Calculated properties

formula  space group  system  theory  remark  result
HgZnTe2  I-42d  -  DFT-HSE06  -  volume 32.0 Å³ per atom
As1 La1 Se1 Sr1  R3m, #160  Br(Se) center, 1 in 7  PET-OMat-S (machine-learned potential)  -  substitution energy 0.26 eV
Ca4 N1 Sb2 (100) surface  I4/mmm, #139  9.5 Å film  DFT-HSE06  -  calculated band gap 0.00 eV
TaNiB  Cmcm  -  DFT-PBEsol  -  volume 10.9 Å³ per atom
O2 Sr1 Zn1  R-3m, #166  -  vdW-DF-cx  -  hole mass (harmonic mean over directions) 1.331 m_e; shear modulus (Hill average) 15.17 GPa; Young's modulus (Hill average) 42.56 GPa; elastic constant C11 91.87 GPa; elastic constant C12 44.51 GPa
In1 N4 Sc2 Y1  Imma, #74  -  SevenNet-l3i5 (machine-learned potential)  -  bulk modulus 173 GPa
Se1 Sr3 Te2 (001) surface  Immm, #71  13.8 Å film  GW (G0W0 from PBEsol)  -  calculated band gap 3.02 eV
Pt5InGe  P4/mmm  -  DFT-HSE06  -  density of states within about 0.4 eV of the Fermi level 0.324 states/eV per atom
Au1 Mg1 Rb1 Te2  Cmme, #67  -  DFT-PBEsol  -  formation energy -0.69 eV per atom
C2 Ge3 Si3 Sn2  C2, #5  Al(Sn) center, 1 in 6  DFT-r2SCAN  -  lattice constant a 11.31 Å; lattice constant b 5.250 Å; lattice constant c 8.178 Å; mean distance from the doped site to its nearest neighbour 2.039 Å; change in volume per atom -1.463 %
Hf3Zr2TaN6  P3m1  -  DFT-PBEsol  -  density of states within about 0.4 eV of the Fermi level 0.278 states/eV per atom
Ga2 Mn2 Se5  P-3m1, #164  nanosheet, 1 layer  rVV10  not the ground state  formation energy -0.40 eV per atom